Computed values

## YTaGe (space group P4/nmm)
OFR2 results
electronic density of states near the Fermi level (within about 0.4 eV): 0.727 states/eV per atom

## RhAu₂Zn₃ (space group P4/mmm)
AM05 results
electronic density of states near the Fermi level (within about 0.4 eV): 0.271 states/eV per atom

## MgLa3Bi5 (space group P63/mcm)
r²SCAN results
electronic density of states near the Fermi level (within about 0.4 eV): 0.565 states/eV per atom

## NbMo15 (space group Pm-3m), neutral Mo vacancy (site 4 of 4), 32-atom cell
PBEsol results
electronic density of states near the Fermi level (within about 0.4 eV): 0.611 states/eV per atom

## HfPdNiAl (space group P6̄m2), neutral Ni-on-Pd antisite defect (Ni_Pd), cell size N_atoms = 32
r²SCAN+rVV10 results
electronic density of states near the Fermi level (within about 0.4 eV): 0.510 states/eV per atom

## SrMo2Si2C (space group P4/mmm)
LDA results
electronic density of states near the Fermi level (within about 0.4 eV): 0.490 states/eV per atom

## Au4Li2Pd (space group Immm)
r²SCAN+SOC results
electronic density of states near the Fermi level (within about 0.4 eV): 0.296 states/eV per atom

## titanium(III) oxide (space group Immm), N replacing O (N_O) (site 1 of 2), site fraction 1/27
r²SCAN results
electronic density of states near the Fermi level (within about 0.4 eV): 0.501 states/eV per atom